Calculated properties

In2B2NSb3 in P3m1 / LDA / density of states within about 0.2 eV of the Fermi level 0.195 states/eV per atom
La₂Rh₄CuNiB₂ in I4/mmm / SevenNet-l3i5 (machine-learned potential) / volume 15.3 Å³/atom
NiCuIn₄ in P4/mmm / r²SCAN+rVV10 / formation energy -0.14 eV/atom
Rb2BaSrI6 in R3 / SCAN+rVV10 / formation energy -2.05 eV/atom